Calculations on the etch step (*O)2SiF2 + HCl(g) + H2O(g) → (*O)SiClF2 + *OH + H2O(g) (HCl breaking the Si-O back bond, with H2O as the proton's relay) on SiO2(0001) (α-quartz, 9.7 geminal SiOH/nm²) (cell area 1.44 nm²) with HSE06-D3(BJ)//r2SCAN+rVV10 (remark: not checked against measurements; a better way to the gas may need less) yield an energy required to desorb the volatile reaction product of 0.56 eV.

With rev-vdW-DF2//r2SCAN+rVV10, we obtain for the etch step *MoCl + *Cl → MoCl2(g) (the Mo is an adatom, and takes Cl from the terrace) on Mo(110) at a terrace loading of 0.9 Cl/nm² (1.12 nm² supercell) (remark: not checked against measurements; the open-shell product is less sure) an energy to desorb the gaseous product from its lowest-energy adsorbed form found of 6.05 eV.